First-principles data

| crystal | symmetry | theory | strongest infrared line [cm-1] | strongest infrared line's intensity [km/mol] | total infrared intensity [km/mol] | highest polar longitudinal frequency [cm-1] | lab value |
|---|---|---|---|---|---|---|---|
| zincblende copper(I) chloride | - | r²SCAN | 156 | 136 | 136 | 194 | zone-centre LO phonon 207 cm⁻¹ (zincblende) |
| NaMg$_4$As$_3$O$_{12}$ | I$\bar{4}$2d, no. 122 | r²SCAN | 804 | 1718 | 10450 | 909 | - |
| K3ZnH5 | No. 140 | r²SCAN | 603 | 4150 | 9762 | 1558 | - |
| Cs$_3$BAs$_2$ | C2/c, no. 15 | r2SCAN+rVV10 and r2SCAN | 998 | 1378 | 1788 | 1025 | - |
| V$_2$Bi$_4$O$_{11}$ | Cm, no. 8 | r²SCAN | 816 | 3246 | 20619 | 959 | - |
| Sn$_2$CaO$_3$ | Pnma, no. 62 | r2SCAN+rVV10 and r2SCAN | 421 | 1595 | 5333 | 712 | - |
| V$_3$CaO$_8$ | C2/m, no. 12 | PBEsol+U | 682 | 4034 | 18933 | 997 | - |
| BaBF$_5$ | Pmn2$_1$, no. 31 | r²SCAN | 980 | 729 | 2714 | 1245 | - |
| ZnCdGe$_2$As$_4$ | I$\bar{4}$, no. 82 | r²SCAN | 265 | 537 | 1197 | 276 | - |
| BaSb$_2$S$_4$ | P2$_1$/c, no. 14 | r2SCAN+rVV10 and r2SCAN | 140 | 392 | 3724 | 350 | - |
| InGeS$_3$ | P$\bar{3}$1m, no. 162 | r2SCAN+rVV10 and r2SCAN | 193 | 571 | 1554 | 415 | - |
| silicon monotelluride (SiTe) | C2, no. 5 | r2SCAN+rVV10 and r2SCAN | 261 | 194 | 310 | 491 | - |